{"compound": "SiO2 (ATO, 310 K, 8 bar)", "system": "20% Xe in Kr, desorption at 0.02 bar", "method": "VASP (PBE-D3)", "cyclic adsorption capacity [mmol/g]": 0.379}
{"compound": "Au5Ba4Rb", "space_group": "No. 63", "method": "DFT (PBE)", "mass per unit volume [g cm⁻³]": 7.67, "signed distance to the hull of all other phases (positive above) [meV/atom]": 15, "cohesive energy of the solid [eV per atom]": 3.01, "N(EF) [per eV per atom]": 0.62}
{"compound": "GeHg2O4", "space_group": "No. 88", "method": "r2SCAN+rVV10", "mass per unit volume [g cm⁻³]": 8.78, "cohesive energy of the solid [eV per atom]": 3.43}
{"compound": "HgZnSeS", "space_group": "P3m1", "method": "DD-RSH-CAM with spin-orbit coupling", "computed difference between the lowest direct and fundamental band gaps (E_dir − Eg) in DD-RSH-CAM [eV]": 0.00}
{"compound": "YPd2Sb", "space_group": "Fm-3m", "method": "DFT (PBEsol)", "mass per unit volume [g cm⁻³]": 9.30, "N(EF) [per eV per atom]": 0.33}
{"compound": "beta-boron trioxide", "observed": "density 3.11 g/cm³ (B2O3-II); B2O3 (phase not stated): cohesive energy 3145.7 kJ/mol (298.15 K, enthalpy of atomisation at 298 K)", "method": "DFT (r2SCAN)", "mass per unit volume [g cm⁻³]": 3.10, "signed distance to the hull of all other phases (positive above) [meV/atom]": 11, "cohesive energy of the solid [eV per atom]": 6.71}
{"compound": "AlCa2O6Ta", "space_group": "No. 148", "method": "DFT (r2SCAN)", "computed band gap [eV]": 4.68}
{"compound": "InNa5O4", "space_group": "No. 59", "system": "neutral In vacancy, under indium-rich conditions", "method": "DFT (r2SCAN)", "formation enthalpy [eV]": 7.48}
{"compound": "2H-tungsten diselenide", "observed": "band gap 1.2 eV (n-type)", "method": "hybrid DFT (HSE06)", "computed band gap [eV]": 1.50}
{"compound": "Os/Ir/Rh(111) surface (T = 190 °C, p = 10000 Pa)", "method": "Our DFT code (PBE)", "remark": "counted from water less hydrogen", "O adsorbate energy [eV]": -0.08}
{"compound": "RhSi3Tm", "space_group": "No. 129", "method": "DFT (r2SCAN)", "formation energy from the elements [eV per atom]": -0.64}
{"compound": "CuAl2Te3Cl", "space_group": "Cm", "system": "(010) surface", "method": "HSE06, with the vacuum from r2SCAN+rVV10", "ionization potential from the HSE06 hybrid functional [eV]": 5.52, "E_vac − E_CBM (HSE06, most stable face) [eV]": 3.40}
{"compound": "ClLaO4Sb2", "space_group": "No. 123", "method": "DFT (LDA)", "computed smallest valence-to-conduction band separation at the same k-point [eV]": 1.50}
{"compound": "BiIPt", "space_group": "No. 164", "method": "r2SCAN+rVV10", "barrier height for layer gliding [meV Å⁻²]": 2.48}
{"compound": "half-Heusler MgPdSb", "system": "(110) facet", "method": "r2SCAN+rVV10", "E_vac − EF [eV]": 4.51}
{"compound": "AuBO3", "space_group": "No. 15", "method": "r2SCAN+rVV10", "volume [A^3/atom]": 11.6}
{"compound": "Au2GaO4Sc", "space_group": "No. 10", "method": "hybrid DFT (HSE06)", "computed smallest valence-to-conduction band separation at the same k-point [eV]": 2.05}
{"compound": "AlGaO4Tl2", "space_group": "No. 146", "system": "(10-11) facet", "method": "DD-RSH-CAM, with the vacuum from r2SCAN", "DD-RSH-CAM ionization potential [eV]": 6.26, "DD-RSH-CAM electron affinity [eV]": 2.25}
{"compound": "NaErCl4", "space_group": "P2/c", "method": "DFT (r2SCAN)", "self-trapped hole level depth [eV]": 2.78, "self-trapped hole (STH) binding energy [eV]": 1.06}
{"compound": "Si5Ge3/Ge3Sn with Ge3Sn under −1.2% strain", "method": "DFT (PBEsol)", "barrier strain magnitude [%]": 5.36}
{"compound": "MnFeSb", "space_group": "P4/nmm", "method": "DFT (r2SCAN)", "mass per unit volume [g cm⁻³]": 7.33, "signed distance to the hull of all other phases (positive above) [meV/atom]": 115, "cohesive energy of the solid [eV per atom]": 3.52, "N(EF) [per eV per atom]": 0.08}
{"compound": "TiP2 (titanium diphosphide)", "space_group": "No. 140", "system": "(110) facet", "method": "PET-MAD (on structures that it relaxed, not DFT)", "MLIP activation barrier Ea for H2O dissociation from the gas phase at MLIP-optimized geometries [eV]": 0.00, "dissociation barrier of adsorbed H2O (MLIP, on MLIP-relaxed structures) [eV]": 0.47}
{"compound": "AgCsS4Sc2", "space_group": "No. 160", "method": "DFT (r2SCAN)", "cohesive energy of the solid [eV per atom]": 4.62}
{"compound": "LaNb8Ti", "space_group": "No. 129", "method": "DFT (PBE)", "mass per unit volume [g cm⁻³]": 7.85, "signed distance to the hull of all other phases (positive above) [meV/atom]": 44, "cohesive energy of the solid [eV per atom]": 6.50, "N(EF) [per eV per atom]": 1.52}
{"compound": "SrUO4 (strontium uranate)", "space_group": "No. 166", "method": "DFT (r2SCAN)", "volume [A^3/atom]": 13.7}
{"compound": "K2La4Ti4O15", "space_group": "P4/mmm", "method": "DFT (r2SCAN)", "volume [A^3/atom]": 14.1}
{"compound": "H/Si3/H (strain ε = −1.5%, hole concentration p = 8×10¹² cm⁻²)", "method": "Our DFT code (LDA, rigid bands)", "band gap change due to the Stark effect [meV]": -13}
{"compound": "CdO6Sb2", "space_group": "No. 136", "system": "(100) facet", "method": "r2SCAN+rVV10", "E_surf [J/m^2]": 1.29}
{"compound": "RaSSe", "space_group": "No. 69", "system": "(101) facet", "method": "r2SCAN+rVV10", "remark": "perhaps lowered by a distortion", "E_surf [J/m^2]": 0.52}
{"compound": "H2N6Th5", "space_group": "No. 166", "system": "(0001) facet", "method": "r2SCAN+rVV10", "E_surf [J/m^2]": 0.67}
{"compound": "F5OTaTl2", "space_group": "No. 8", "method": "r2SCAN+rVV10", "magnetization M [μ_B/atom]": 0.00}
{"compound": "Be4CsN4Y", "space_group": "No. 125", "system": "(001) facet", "method": "r2SCAN+rVV10", "IP [eV]": 1.27}